Crystal & Space group & Case & Functional & Density of states within about 0.4 eV of the Fermi energy [states/eV per atom] \\
\hline
lanthanum aluminum germanide & P6$_3$/mmc & substitutional Sr on the La site (site 1 of 2), 1 out of 12 & r2SCAN+SOC & 0.344 \\
La2Rh4AgAs3 & P-4m2 & neutral Ag-on-La antisite, 30-atom cell & HSE06 & 0.366 \\